Calculated properties

Crystal; Symmetry; System; Method; Remark; Result
MnAl; P4/mmm; Ni substituting for Mn, 25% Ni; PBEsol+DMFT; -; "highest long-lived on-site d-electron moment in the paramagnetic (PM) phase 1.684 μB; largest instantaneous d-electron local moment 2.414 μB"
tetragonal Tl2MnSiSe4; I-42m; (100) slab, 7.9 Å film; PBEsol+DMFT; not the ground state; "highest long-lived on-site d-electron moment in the paramagnetic (PM) phase 4.813 μB; largest instantaneous d-electron local moment 4.832 μB"
Ni3Sb2As2; P21/c; (010) surface, 6.4 Å film; PBEsol+DMFT; -; "highest long-lived on-site d-electron moment in the paramagnetic (PM) phase 0.125 μB; largest instantaneous d-electron local moment 1.008 μB; quasiparticle mass enhancement 1.218"
rhombohedral Zr4V3N7; R3m; S substituting for N (site 7 of 7), 4.76% S; PBEsol+DMFT; -; "highest long-lived on-site d-electron moment in the paramagnetic (PM) phase 2.261 μB; largest instantaneous d-electron local moment 2.605 μB"
TaCo4Cu; F-43m; Fe substituting for Cu, 1 in 4; PBEsol+DMFT; -; "highest long-lived on-site d-electron moment in the paramagnetic (PM) phase 2.616 μB; largest instantaneous d-electron local moment 2.816 μB"
tetragonal FeCo2Ni2; I4mm; Au substituting for Ni (next to 4 Fe and 8 Ni), 25% Au; PBEsol+DMFT; -; "highest long-lived on-site d-electron moment in the paramagnetic (PM) phase 2.284 μB; largest instantaneous d-electron local moment 2.626 μB"
orthorhombic SrFeGa4; Pmma; Si substituting for Ga (4-fold site), 1 in 16; PBEsol+DMFT; -; "highest long-lived on-site d-electron moment in the paramagnetic (PM) phase 0.777 μB; largest instantaneous d-electron local moment 1.861 μB"
tetragonal FePt2Au; P4/mmm; -; PBEsol+DMFT; -; "highest long-lived on-site d-electron moment in the paramagnetic (PM) phase 2.688 μB; largest instantaneous d-electron local moment 2.894 μB"
cubic TaRuCu4; F-43m; -; PBEsol+DMFT; -; "highest long-lived on-site d-electron moment in the paramagnetic (PM) phase 0.106 μB; largest instantaneous d-electron local moment 1.492 μB; quasiparticle mass enhancement 1.042"
orthorhombic FeIr2Rh; Pmm2; -; PBEsol+DMFT; not the ground state; "highest long-lived on-site d-electron moment in the paramagnetic (PM) phase 1.631 μB; largest instantaneous d-electron local moment 2.348 μB"
tetragonal VCo6Ge; P4/mmm; Si substituting for Ge, 1 in 4; PBEsol+DMFT; -; "highest long-lived on-site d-electron moment in the paramagnetic (PM) phase 0.825 μB; largest instantaneous d-electron local moment 1.876 μB"
Nb4VSn2; R-3m; -; PBEsol+DMFT; -; "highest long-lived on-site d-electron moment in the paramagnetic (PM) phase 1.185 μB; largest instantaneous d-electron local moment 2.230 μB; quasiparticle mass enhancement 1.777"